Simulation summary

tetragonal Ca₄MgAg (P4/mmm) was studied in DFT (r2SCAN), where its imaginary part of the interband dielectric function at 0.5 eV equals 57, its imaginary part of the interband dielectric function at 0.75 eV equals 22, its imaginary part of the interband dielectric function at 1 eV equals 17, its imaginary part of the interband dielectric function at 1.25 eV equals 15, its imaginary part of the interband dielectric function at 1.5 eV equals 9.1 and its imaginary part of the interband dielectric function at 2 eV equals 3.5.
monoclinic Au₃Sn₂Bi₂ (C2/m) was studied in r2SCAN+rVV10, where its imaginary part of the interband dielectric function at 3 eV equals 8.6 and its imaginary part of the interband dielectric function at 5 eV equals 4.4.
Within DFT (r2SCAN), monoclinic BaAu₄Sn (C2/m) is found to have an imaginary part of the interband dielectric function at 0.5 eV of 70, an imaginary part of the interband dielectric function at 0.75 eV of 53, an imaginary part of the interband dielectric function at 1 eV of 37, an imaginary part of the interband dielectric function at 1.25 eV of 32, an imaginary part of the interband dielectric function at 1.5 eV of 27 and an imaginary part of the interband dielectric function at 2 eV of 17.
trigonal Cu₂GeSe₃ (P31m) was studied in DFT (r2SCAN), where its imaginary part of the interband dielectric function at 3 eV equals 6.3 and its imaginary part of the interband dielectric function at 5 eV equals 7.3.
Within DFT (r2SCAN), tetragonal BaIrAgGa₂ (P4/mmm) is found to have an imaginary part of the interband dielectric function at 0.5 eV of 2.1, an imaginary part of the interband dielectric function at 0.75 eV of 1.8, an imaginary part of the interband dielectric function at 1 eV of 1.8, an imaginary part of the interband dielectric function at 1.25 eV of 3.0, an imaginary part of the interband dielectric function at 1.5 eV of 6.0 and an imaginary part of the interband dielectric function at 2 eV of 9.3.
Within DFT (r2SCAN), TiZn16 (Cmcm) is found to have an imaginary part of the interband dielectric function at 0.5 eV of 84, an imaginary part of the interband dielectric function at 0.75 eV of 68, an imaginary part of the interband dielectric function at 1 eV of 71, an imaginary part of the interband dielectric function at 1.25 eV of 57, an imaginary part of the interband dielectric function at 1.5 eV of 51 and an imaginary part of the interband dielectric function at 2 eV of 41.
Within r2SCAN+rVV10, orthorhombic AgSc₂InTe₄ (Cmcm) is found to have an imaginary part of the interband dielectric function at 0.5 eV of 1.6, an imaginary part of the interband dielectric function at 0.75 eV of 2.2, an imaginary part of the interband dielectric function at 1 eV of 4.8, an imaginary part of the interband dielectric function at 1.25 eV of 6.2, an imaginary part of the interband dielectric function at 1.5 eV of 6.9 and an imaginary part of the interband dielectric function at 2 eV of 17.
tetragonal Mg₂NiIr₃Si₄ (P4̄m2) was studied in DFT (r2SCAN), where its imaginary part of the interband dielectric function at 0.5 eV equals 67, its imaginary part of the interband dielectric function at 0.75 eV equals 60, its imaginary part of the interband dielectric function at 1 eV equals 45, its imaginary part of the interband dielectric function at 1.25 eV equals 32, its imaginary part of the interband dielectric function at 1.5 eV equals 27 and its imaginary part of the interband dielectric function at 2 eV equals 21.
Within r2SCAN+rVV10, rhombohedral Bi₈Se₃ (R3̄m) is found to have an imaginary part of the interband dielectric function at 0.5 eV of 44, an imaginary part of the interband dielectric function at 0.75 eV of 31, an imaginary part of the interband dielectric function at 1 eV of 28, an imaginary part of the interband dielectric function at 1.25 eV of 25, an imaginary part of the interband dielectric function at 1.5 eV of 25 and an imaginary part of the interband dielectric function at 2 eV of 32.
Within DFT (r2SCAN), tetragonal ScFeNi₂C (P4/mmm) is found to have an imaginary part of the interband dielectric function at 3 eV of 12 and an imaginary part of the interband dielectric function at 5 eV of 9.2.
Within DFT (r2SCAN), tetragonal VMn₂Al₃ (P4mm) is found to have an imaginary part of the interband dielectric function at 0.5 eV of 36, an imaginary part of the interband dielectric function at 0.75 eV of 40, an imaginary part of the interband dielectric function at 1 eV of 34, an imaginary part of the interband dielectric function at 1.25 eV of 27, an imaginary part of the interband dielectric function at 1.5 eV of 25 and an imaginary part of the interband dielectric function at 2 eV of 19.
tetragonal Ti₄RuAg (P4/mmm) was studied in DFT (r2SCAN), where its imaginary part of the interband dielectric function at 3 eV equals 18 and its imaginary part of the interband dielectric function at 5 eV equals 8.4.
LaNi2PtB (Imma) was studied in DFT (r2SCAN), where its imaginary part of the interband dielectric function at 3 eV equals 12 and its imaginary part of the interband dielectric function at 5 eV equals 7.7.
Within DFT (r2SCAN), TiTa2Ge2 (P4/mbm) is found to have an imaginary part of the interband dielectric function at 0.5 eV of 67, an imaginary part of the interband dielectric function at 0.75 eV of 52, an imaginary part of the interband dielectric function at 1 eV of 43, an imaginary part of the interband dielectric function at 1.25 eV of 32, an imaginary part of the interband dielectric function at 1.5 eV of 31 and an imaginary part of the interband dielectric function at 2 eV of 22.
cubic Rh₇In (Fm3̄m) was studied in DFT (r2SCAN), where its imaginary part of the interband dielectric function at 0.5 eV equals 128, its imaginary part of the interband dielectric function at 0.75 eV equals 59, its imaginary part of the interband dielectric function at 1 eV equals 55, its imaginary part of the interband dielectric function at 1.25 eV equals 54, its imaginary part of the interband dielectric function at 1.5 eV equals 39 and its imaginary part of the interband dielectric function at 2 eV equals 19.
Within DFT (r2SCAN), Li2Ce2Ge3 (Cmcm) is found to have an imaginary part of the interband dielectric function at 3 eV of 15 and an imaginary part of the interband dielectric function at 5 eV of 9.2.
Within DFT (r2SCAN), Mn3Zn5 (Cmmm) is found to have an imaginary part of the interband dielectric function at 0.5 eV of 63, an imaginary part of the interband dielectric function at 0.75 eV of 39, an imaginary part of the interband dielectric function at 1 eV of 36, an imaginary part of the interband dielectric function at 1.25 eV of 35, an imaginary part of the interband dielectric function at 1.5 eV of 29 and an imaginary part of the interband dielectric function at 2 eV of 23.
Within DFT (r2SCAN), monoclinic Mg₂AuZn (P2₁/m) is found to have an imaginary part of the interband dielectric function at 0.5 eV of 83, an imaginary part of the interband dielectric function at 0.75 eV of 59, an imaginary part of the interband dielectric function at 1 eV of 41, an imaginary part of the interband dielectric function at 1.25 eV of 36, an imaginary part of the interband dielectric function at 1.5 eV of 24 and an imaginary part of the interband dielectric function at 2 eV of 18.
CsRh2As2 (I4/mmm) was studied in DFT (r2SCAN), where its imaginary part of the interband dielectric function at 0.5 eV equals 5.4, its imaginary part of the interband dielectric function at 0.75 eV equals 8.7, its imaginary part of the interband dielectric function at 1 eV equals 8.5, its imaginary part of the interband dielectric function at 1.25 eV equals 8.2, its imaginary part of the interband dielectric function at 1.5 eV equals 6.2 and its imaginary part of the interband dielectric function at 2 eV equals 7.3.
Within r2SCAN+rVV10, rhombohedral CaHfSb₂ (R3̄m) is found to have an imaginary part of the interband dielectric function at 0.5 eV of 2.8, an imaginary part of the interband dielectric function at 0.75 eV of 2.8, an imaginary part of the interband dielectric function at 1 eV of 19, an imaginary part of the interband dielectric function at 1.25 eV of 22, an imaginary part of the interband dielectric function at 1.5 eV of 20 and an imaginary part of the interband dielectric function at 2 eV of 8.9.
Within DFT (r2SCAN), tetragonal Zr₄Zn₃Al (P4/mmm) is found to have an imaginary part of the interband dielectric function at 3 eV of 15 and an imaginary part of the interband dielectric function at 5 eV of 8.2.
Within r2SCAN+rVV10, CsCdBi (P4/nmm) is found to have an imaginary part of the interband dielectric function at 0.5 eV of 0.84, an imaginary part of the interband dielectric function at 0.75 eV of 1.7, an imaginary part of the interband dielectric function at 1 eV of 2.4, an imaginary part of the interband dielectric function at 1.25 eV of 3.8, an imaginary part of the interband dielectric function at 1.5 eV of 6.0 and an imaginary part of the interband dielectric function at 2 eV of 8.2.
tetragonal Y₂AgAu (P4/mmm) was studied in DFT (r2SCAN), where its imaginary part of the interband dielectric function at 0.5 eV equals 61, its imaginary part of the interband dielectric function at 0.75 eV equals 51, its imaginary part of the interband dielectric function at 1 eV equals 24, its imaginary part of the interband dielectric function at 1.25 eV equals 10, its imaginary part of the interband dielectric function at 1.5 eV equals 6.3 and its imaginary part of the interband dielectric function at 2 eV equals 5.4.
Within DFT (r2SCAN), tetragonal Zr₄PdPt (P4/mcc) is found to have an imaginary part of the interband dielectric function at 3 eV of 14 and an imaginary part of the interband dielectric function at 5 eV of 9.5.